[r2SCAN+rVV10//rev-vdW-DF2] atomic Mo adsorbed on Mo(111) (remark: the same calculation in rev-vdW-DF2 missed its lab check): formation energy, Mo(s) reference = 0.24 eV
[rev-vdW-DF2] the reaction cyclo[CH(SiI3)CHCHCHCH]* → (Cp)* + SiI3* on Ru/Si-terminated CsCl-type RuSi(110): Si-C bond length in the transition state (breaking bond) = 2.51 Å, magnitude of the TS imaginary frequency with the slab atoms held fixed = 76 cm⁻¹, net atomic Bader charges summed over the adsorbate in the transition state = -0.49 e, zero-point energy correction to the forward activation energy = -0.06 eV
[transition-state theory on ωB97M-V//r2SCAN+rVV10] amorphous HfO2 with 6.7×10¹⁴ OH/cm², HfCl4 adsorbed on a full inhibitor layer of butanethiol (bound by BuSH + OH* → C4H9S* + H2O; 3.3 per nm²), less one molecule per cell,, 1.19 nm² supercell (remark: not checked against measurements; one patch of a glass that a learned potential made; with estimated vibrations): activation energy for molecular desorption from the Arrhenius equation at 250 °C = 1.79 eV, base-10 logarithm of the rate constant for desorption of the intact molecule in s⁻¹ at 150 °C = -4.2, base-10 logarithm of the rate constant for desorption of the intact molecule in s⁻¹ at 250 °C = -0.1, base-10 logarithm of the rate constant for desorption of the intact molecule in s⁻¹ at 350 °C = 2.6
[harmonic transition-state theory on RPBE//rev-vdW-DF2] elementary step SiClCH3* + * → SiCH3* + Cl* on Mo3Si(110) with Si termination: log10(k1/s⁻¹), forward step, T = 200 °C = 9.7, log10(k1/s⁻¹), forward step, T = 300 °C = 10.3, log10(k1/s⁻¹), forward step, T = 400 °C = 10.8, 300 °C reverse rate constant per site at unit coverages, log10(k/s⁻¹) = 9.3
[BEEF-vdW on rescaled rev-vdW-DF2 geometries] subsurface interstitial N under the Ni/Si-terminated NiSi(111) surface, axes b < a < c, the most weakly bound atom of an adsorbed layer of 5.2 N atoms/nm² (4 per cell), with the others left on the surface, most stable site up to 2.15 Å deep (remark: the same calculation in rev-vdW-DF2 missed its lab check on pure metals; the layer reconstructs the surface, and other reconstructions may be lower): energy relative to the N adatom = 1.67 eV
[r2SCAN] low-density non-crystalline InGaZnO4 (mass density 5.53 g/cm³), In atom (bonded to 6 O; 3.49 Å from the defect) at an O vacancy (charge 0; the missing O was bonded to 2 In and 1 Ga; nearest metals In at 1.5 Å, Ga at 1.7 Å, In at 2.5 Å, Zn at 3.2 Å and In at 3.5 Å) (remark: not checked against measurements; a learned potential made the glass; with the core hole its sign may differ): initial-state In 1s binding energy relative to the average for indium in the defect-free film = -0.20 eV, initial-state In 1s core-level shift (CLS) from the same atom's binding energy in the pristine structure = -0.12 eV
[RPBE//rev-vdW-DF2] decomposition of chemisorbed or physisorbed AlH3Cl to surface-bound AlH3 and Cl on Al/Sc-terminated Al3Sc(111): forward activation barrier from the adsorbed reactant = 0.34 eV
[r2SCAN+rVV10] HfCl4/β-Si3N4(0001) with 6.0 nm⁻² Si–H and 6.0 nm⁻² NH, intact molecule, surface coverage 0.67 nm^-2 (remark: not checked against measurements): ΔE_ads (negative means binding) = -0.66 eV
[HSE06 on r2SCAN geometries] amorphous In-Ga-Zn oxide (In:Ga:Zn = 3:1:2), O atom (bonded to 1 In, 1 Ga and 2 Zn at 1.83 to 2.34 Å), defect-free, quenched sample 5 (remark: such values missed their lab check; a learned potential made the glass; the sign means little, as η is near 1): ¹⁷O quadrupole coupling constant (C_Q) = 3.45 MHz
[r2SCAN+rVV10] native copper oxide modeled as Cu2O(100) with 5.6 bridging OH nm⁻², reaction Hf(NO3)4 → Hf(NO3)3* + NO3*, 1.43 nm² supercell: Bader net atomic charge of the reacting Cu at the saddle point = 0.48 e, Bader net atomic charge of the reacting Hf at the saddle point = 2.68 e
[scalar-relativistic r2SCAN] isolated neutral Li–Ca atom pair, lowest-energy electronic state found: excitation energy from the lowest to the next electron configuration found at 1 Å = 0.03 eV, excitation energy from the lowest to the next electron configuration found at 1.1 Å = 0.04 eV, excitation energy from the lowest to the next electron configuration found at 1.2 Å = 0.10 eV, excitation energy from the lowest to the next electron configuration found at 1.3 Å = 0.13 eV, excitation energy from the lowest to the next electron configuration found at 1.4 Å = 0.13 eV, excitation energy from the lowest to the next electron configuration found at 1.5 Å = 0.11 eV
[PBEsol + Boltzmann transport with a constant mean free path] SrAl2Si2 (P-3m1), r2SCAN structure (remark: not checked against measurements): orbital MR (B ⊥ I, Bλ = 100 T nm, three-axis average) = 2.4 %, orbital MR (B ⊥ I, Bλ = 1000 T nm, three-axis average) = 84 %, three-axis-averaged longitudinal orbital magnetoresistance at Bλ = 100 T·nm = 0.79 %, three-axis-averaged longitudinal orbital magnetoresistance at Bλ = 1000 T·nm = 14 %